DFT results

| crystal | space group | theory | result |
|---|---|---|---|
| VSrO3Cl | Pnma | HSE | heat of formation -2.67 eV per atom |
| SnMgCu2Te4 | I-4 | r²SCAN | G 20 GPa; Young's modulus of elasticity 53 GPa |
| In2Mg2S5 | P-3m1 | r²SCAN | cell volume per atom 22.8 Å3/atom |
| Ba2YFeO5 | P21/c | r2SCAN+U | heat of formation -2.95 eV per atom |